DFT results

[r2SCAN] Br1 Cl4 Na5 (C2/m, monoclinic), potassium substituting for sodium (site 3 of 3), on 1 of 15 sublattice sites: unit-cell parameter a = 6.996 Å, b = 4.042 Å, lattice parameter c = 16.65 Å, average distance from the dopant site to its 6 nearest neighbors = 3.049 Å, relative change in volume per atom = 2.789 %
[PBEsol] Sc3TiN4 (scandium titanium nitride) (Pm-3m, cubic): unit-cell parameter a = 4.390 Å, volumetric mass density = 4.685 g/cm3, mean NN distance = 2.195 Å, average distance d_avg from Ti to the 6 nearest atoms = 2.195 Å